DFT results

At the r2SCAN+SOC level, Ni$_{5}$Ga$_{3}$ (Cmmm) (axes labelled so that a is shorter than b) (remark: not checked against measurements) shows a ballistic conductance per area (across the (111) plane) of 0.580 ×10¹⁵ S/m² and a ballistic conductance per area (mean over all planes) of 0.575 ×10¹⁵ S/m². At the LAK level, TiCr$_{2}$ (Fd$\bar{3}$m) (remark: not checked against measurements) shows a ballistic conductance per area (across the (001) plane) of 0.523 ×10¹⁵ S/m², a ballistic conductance per area (across the (110) plane) of 0.537 ×10¹⁵ S/m², a ballistic conductance per area (across the (111) plane) of 0.538 ×10¹⁵ S/m² and a ballistic conductance per area (mean over all planes) of 0.536 ×10¹⁵ S/m². According to r2SCAN+SOC, Pd2In3 (P-3m1) (r2SCAN structure) has a ballistic conductance per area (across the (0001) plane) of 0.416 ×10¹⁵ S/m², a ballistic conductance per area (across the (10-10) plane) of 0.536 ×10¹⁵ S/m², a ballistic conductance per area (across the (11-20) plane) of 0.522 ×10¹⁵ S/m² and a ballistic conductance per area (across the (10-11) plane) of 0.513 ×10¹⁵ S/m². According to r2SCAN+SOC, IrGa2 (Cmcm) (r2SCAN structure, axes a < c < b) has a ballistic conductance per area (across the (111) plane) of 0.534 ×10¹⁵ S/m². At the r2SCAN meta-GGA level, LiRh$_{2}$Si$_{2}$ (P4/mbm) (r2SCAN lattice parameters and atomic positions) shows a ballistic conductance per area (across the (001) plane) of 0.435 ×10¹⁵ S/m², a ballistic conductance per area (across the (100) plane) of 0.389 ×10¹⁵ S/m², a ballistic conductance per area (across the (110) plane) of 0.386 ×10¹⁵ S/m², a ballistic conductance per area (across the (101) plane) of 0.423 ×10¹⁵ S/m² and a ballistic conductance per area (across the (111) plane) of 0.411 ×10¹⁵ S/m². At the r2SCAN meta-GGA level, Sc$_{2}$Pt$_{3}$Si$_{2}$ (Pbam) (crystal structure from r2SCAN, cell edges c, a, b in order of increasing length) shows a ballistic conductance per area (across the (111) plane) of 0.167 ×10¹⁵ S/m². According to LAK, Zintl phase sodium thallide (r2SCAN lattice parameters and atomic positions) (remark: the lattice has imaginary phonons at 295 K in one or more functionals) has a ballistic conductance per area (across the (001) plane) of 0.292 ×10¹⁵ S/m², a ballistic conductance per area (across the (110) plane) of 0.283 ×10¹⁵ S/m² and a ballistic conductance per area (across the (111) plane) of 0.287 ×10¹⁵ S/m². According to r2SCAN+SOC, Sc3OsC4 (Immm) (r2SCAN structure, axes a < b < c) has a ballistic conductance per area (across the (111) plane) of 0.437 ×10¹⁵ S/m². At the HSE06 hybrid DFT level, ScGe (Cmcm) (remark: not checked against measurements) shows a ballistic conductance per area (across the (001) plane) of 0.780 ×10¹⁵ S/m², a ballistic conductance per area (across the (100) plane) of 0.222 ×10¹⁵ S/m², a ballistic conductance per area (across the (010) plane) of 0.317 ×10¹⁵ S/m², a ballistic conductance per area (across the (110) plane) of 0.246 ×10¹⁵ S/m², a ballistic conductance per area (across the (101) plane) of 0.580 ×10¹⁵ S/m² and a ballistic conductance per area (across the (011) plane) of 0.733 ×10¹⁵ S/m². According to r2SCAN meta-GGA, carrollite (copper cobalt sulfide) (r2SCAN lattice parameters and atomic positions) has a ballistic conductance per area (across the (001) plane) of 0.359 ×10¹⁵ S/m², a ballistic conductance per area (across the (110) plane) of 0.373 ×10¹⁵ S/m² and a ballistic conductance per area (across the (111) plane) of 0.373 ×10¹⁵ S/m². According to HSE06 hybrid DFT, Li2AuSn2 (I41/amd) (r2SCAN structure) has a ballistic conductance per area (across the (001) plane) of 0.314 ×10¹⁵ S/m², a ballistic conductance per area (across the (100) plane) of 0.417 ×10¹⁵ S/m², a ballistic conductance per area (across the (110) plane) of 0.418 ×10¹⁵ S/m², a ballistic conductance per area (across the (101) plane) of 0.415 ×10¹⁵ S/m² and a ballistic conductance per area (across the (111) plane) of 0.416 ×10¹⁵ S/m². According to DFT (PBEsol), HfIrGe (Pnma) (r²SCAN geometry, b < a < c setting) has a ballistic conductance per area (across the (001) plane) of 0.445 ×10¹⁵ S/m², a ballistic conductance per area (across the (100) plane) of 0.362 ×10¹⁵ S/m², a ballistic conductance per area (across the (010) plane) of 0.372 ×10¹⁵ S/m², a ballistic conductance per area (across the (110) plane) of 0.363 ×10¹⁵ S/m², a ballistic conductance per area (across the (101) plane) of 0.414 ×10¹⁵ S/m² and a ballistic conductance per area (across the (011) plane) of 0.409 ×10¹⁵ S/m².